KGeF2Cl [P21/m], (010) surface, 8.8 Å film | r²SCAN+D3(BJ) | VBM depth below vacuum: 6.29 eV
chalcopyrite CdSnP$_{2}$ [I$\bar{4}$2d], Sc-on-Cd substitution, 1 in 8 | MACE-MPA-0 (machine-learned potential) | substitutional energy: -1.35 eV
rhombohedral HfSHBr [R3m] | MS1 (remark: doubtful: it includes the strain energy of another functional's geometry) | formation energy per atom: -1.25 eV per atom
monoclinic ordered Hf$_{0.25}$Zr$_{0.5}$Ti$_{0.25}$SO [C2] | DFT-HSE06 | V/N: 18.1 Å³ per atom